Simulation summary

r2SCAN run on copper zinc tin selenide (Pmn2_1) finished: max. Γ phonon freq. (computed cell) = 231.8 cm⁻¹
r2SCAN run on YH2S2Cl (P21/m) finished: max. Γ phonon freq. (computed cell) = 2676 cm⁻¹